DFT results

Formula	System	Theory	Remark	IR intensity per cell with the field normal to the surface [km/mol]
Ge(100)-(2×1), with one OH and one H on each dimer, and every OH on the same side of the row	band of the bend of OH bonded to Ge (the lower in wavenumber of 2 such; one mode per cell) at the reacting site after the step O-H* + HfCl4 → O-HfCl3* + HCl, 1.3 nm² cell	rev-vdW-DF2	not checked against measurements; the product may have lower forms	14
bare silicon (001) surface with a 2×1 reconstruction	band of the wag of H bonded to Ge and Si (mixed with the torsion of GeH2 bonded to Ge; one mode per cell) at the reacting site after the step Ge2H6(g) → Ge2H5* + H* (at neighbouring atoms of two dimers in one row (bare Si and bare Si)), lateral cell size 2.4 nm²	DFT-PBEsol	not checked against measurements; the product may have lower forms	1.5
β-Si3N4(0001) covered with NH2 (6.0 nm⁻²) and NH (6.0 nm⁻²)	band of the C-O stretch of CO bonded to Mo (the higher in wavenumber of 2 such; one mode per cell) at the reacting site after the step Mo(CO)6 → Mo(CO)5* + CO, lateral cell size 1.5 nm²	rev-vdW-DF2	not checked against measurements; the product may have lower forms	110
amorphous SiO2 surface with 4.1 OH groups per nm²	band of the O-H stretch of hydrogen-bonded OH bonded to Si (the higher in wavenumber of 2 such; one mode per cell) at the reacting site after the step O-H* + O-Hf(C5H5)(NMe2)2* → (O)2Hf(C5H5)(NMe2)* + HNMe2 (earlier: HfCp(NMe2)3 binds at O-H and loses NMe2 as HNMe2), lateral cell size 1.5 nm²	DFT-PBEsol	not checked against measurements; one small patch, and a learned potential made the glass; the product may have lower forms	26
hydroxylated α-Al2O3(0001) surface with 15.3 bridging OH groups per nm²	band of the bend of OH bonded to two Al (one mode per cell) at the reacting site after the step O-HfCl3* + H2O → O-HfCl2(OH)* + HCl (earlier: HfCl4 binds at O-H and loses Cl as HCl), lateral cell size 1.4 nm²	DFT-PBEsol	not checked against measurements; the product may have lower forms	14
clean AlN(10-10)	band of the bend of NH bonded to three Al (2 modes per cell) at the reacting site after the step N2H4(g) → N2H3* + H* (at two bonded surface atoms (bare Al and bare N)), lateral cell size 1.2 nm²	r2SCAN+rVV10	not checked against measurements; the product may have lower forms	6.8
(2×1)-reconstructed Si0.5Ge0.5(100) surface with each dimer atom capped by a single H	band of the bend of SiH bonded to two Ge and Si (2 modes per cell) at the reacting site before the step Si-H* + MoO2Cl2 → Si-MoO2Cl* + HCl, lateral cell size 1.2 nm²	r2SCAN+rVV10	not checked against measurements; this method's intensities are noisy on Si and Ge, and weak ones by twofold or more; one random arrangement of the alloy	0.2
hydroxyl-terminated monoclinic HfO2(-111) with 2.3 terminal and 2.3 bridged OH per nm²	band of the skeletal bend at C bonded to C and three F (mixed with the skeletal bend at C bonded to C and two O; antisymmetric C-F stretch of CF bonded to C and two F; the 2nd highest in wavenumber of 4 such; one mode per cell) at the reacting site after the step OH* + CF3COOH → O2CCF3* + H2O, lateral cell size 1.3 nm²	rev-vdW-DF2	not checked against measurements; the product may have lower forms	0.5
4H-SiC(0001):H (1 H per top Si)	band of the bend of SiH bonded to three C (8 modes per cell) at the reacting site before the step Si-H* + SiMe3(NMe2) → Si-SiMe3* + HNMe2, lateral cell size 1.0 nm²	rev-vdW-DF2	not checked against measurements	0.0